crystal, symmetry, system, method, deformation energy ΔE at 1% strain in tension [meV atom⁻¹], deformation energy ΔE at 2.5% strain in tension [meV atom⁻¹], deformation energy ΔE at 5% strain in tension [meV atom⁻¹], deformation energy ΔE at 7.5% strain in tension [meV atom⁻¹], deformation energy ΔE at 10% strain in tension [meV atom⁻¹], deformation energy ΔE at 12.5% strain in tension [meV atom⁻¹]
TiN, Fm-3m, "ordered alloy with Mn on 1 of 8 Ti sites, neutral Ti7MnN8 cell of symmetry Fm-3m, in tension along [100], other stresses relaxed", r²SCAN, 1.4, 8.3, 29.9, 61.1, 98.8, 140.4